Computed values

## Ba4H4Se4I3Br in Cm, monoclinic
PET-OMat-S (machine-learned potential) results
mean atomic volume: 36.1 Å^3/atom

## In4Al4N2AsP5 in Imm2
GFN1-xTB (tight binding) results
mean atomic volume: 21.3 Å^3/atom

## Ga6Al4P8SbAs in Pm
r²SCAN results
mean atomic volume: 21.3 Å^3/atom

## YAl2In3Te6 in C2/m, monoclinic
GGA-PBEsol results
mean atomic volume: 29.0 Å^3/atom

## Cu2In2Te3S in C2, monoclinic
GGA-PBEsol results
mean atomic volume: 27.1 Å^3/atom

## Al4Sb3P in Imma, orthorhombic
HSE results
mean atomic volume: 28.2 Å^3/atom

## CdZn4S5 in Imm2, orthorhombic
r2SCAN+D4 results
mean atomic volume: 20.4 Å^3/atom

## RbAuS2 in P4/mbm, tetragonal
GGA-PBEsol results
mean atomic volume: 26.2 Å^3/atom

## La3YSi4 in Amm2, orthorhombic
MACE-MPA-0 (machine-learned potential) results
mean atomic volume: 24.7 Å^3/atom

## VAgAl2 in P4/mmm, tetragonal
r²SCAN results
mean atomic volume: 15.1 Å^3/atom

## Ni4Cu4Zn in I4/mmm
PET-OMat-S (machine-learned potential) results
mean atomic volume: 11.4 Å^3/atom

## Ba2Sc2Cu2TeSe5 in Amm2, orthorhombic
MACE-MPA-0 (machine-learned potential) results
mean atomic volume: 25.7 Å^3/atom